| Compound | Functional | Density [g/cm3] | Energy above the lowest-energy combination of other phases [meV/atom] |
|---|---|---|---|
| double perovskite barium manganese tungstate | r²SCAN+U | 7.28 | -59 |